Simulation summary

According to HSE06, Pt substituting for Be in beryllium oxide (space group #136) (12.5% Pt) has a calculated gap between filled and empty levels of 2.024 eV, a net spin moment of the cell of 2 μB and a largest spin moment on one atom of 1.252 μB.

At the r2SCAN level, a neutral vacant As site in RbNa₅As₂ (space group #71) (32-atom cell) shows a calculated gap between filled and empty levels of 0.000 eV.

According to PBEsol, a neutral vacant S site (site 1 of 3) in TiSn₃S₆Se₂ (space group #5) (24-atom cell) has a calculated gap between filled and empty levels of 0.000 eV.

According to PBEsol, Sc substituting for In (4-fold site) in indium monotelluride (space group #140) (1 in 16) has a calculated gap between filled and empty levels of 0.000 eV.

According to HSE06, Ge substituting for Sb (site 2 of 2) in Rb₃KAg₂Sb₂ (space group #6) (1 in 8) has a calculated gap between filled and empty levels of 0.883 eV, a net spin moment of the cell of 1 μB and a largest spin moment on one atom of 0.237 μB.

At the HSE06@PBE level, GeSb₂S₄ (space group #160) shows a calculated gap between filled and empty levels of 0.139 eV.

At the sX-LDA level, a neutral Ga-on-P antisite (site 1 of 3) in GaAlPSb (space group P3m1) (48-atom cell) (remark: doubtful: the moment doesn't fit the electron count, so bands are partly filled on this k-mesh) shows a calculated gap between filled and empty levels of 0.000 eV, a net spin moment of the cell of 1 μB and a largest spin moment on one atom of 0.194 μB.

According to PBEsol, Te substituting for As (site 2 of 5) in In2Ga2BAs5 (space group Cm) (1 in 15) has a calculated gap between filled and empty levels of 0.000 eV.